Computed values

Compound  Symmetry  System  Theory  Remark  Result
monoclinic HfSn$_{3}$S$_{4}$Se$_{4}$  Cm  2D form, 2L  HSEsol+SOC  -  computed min. direct gap 1.192 eV
(10$\bar{1}$1) rhombohedral W$_{6}$Ni$_{7}$ surface  R$\bar{3}$m  film 4.0 angstroms in thickness  r2SCAN+rVV10  -  workfunction 4.67 eV
cubic VFe$_{4}$Au  F$\bar{4}$3m  vanadium-site Hf (Hf$_{\mathrm{V}}$), substitution level 1/4  EV93  doubtful  DOS within ~0.4 eV of E$_{F}$ 0.746 states/eV per atom; spin polarization near the Fermi level -21.23 %; net magnetic moment of the simulation cell (spin only) 26.41 μB; largest on-site spin moment 2.029 μB
TlCu2InCl6  R-3  Ti substituting for In, 1 in 4  HSE  -  computed HOMO-LUMO gap 2.447 eV; net magnetic moment of the simulation cell (spin only) 1 μB; largest on-site spin moment 0.906 μB
SrCuF4  I4/mcm  Mn substituting for Cu, 1 in 4  GGA-PBEsol  doubtful: the moment doesn't fit the electron count, so bands are partly filled on this k-mesh  net magnetic moment of the simulation cell (spin only) 6.98 μB; largest on-site spin moment 3.771 μB
LiNbO3-type ZnSnO$_{3}$  R3c  Zn-site Pd (PdZn), substitution level 1/8  r²SCAN  -  substitutional energy 3.41 eV
rhombohedral Ba2LaRuO6  R-3  Ga_Ru, 1 in 4  GGA-PBEsol  not the ground state  net magnetic moment of the simulation cell (spin only) 7 μB; largest on-site spin moment 1.276 μB
rhombohedral MgPt$_{2}$Zn$_{2}$Ga$_{2}$  R$\bar{3}$m  Pt-site Al (AlPt), substitution level 1/8  r2SCAN+rVV10  -  DOS within ~0.4 eV of E$_{F}$ 0.270 states/eV per atom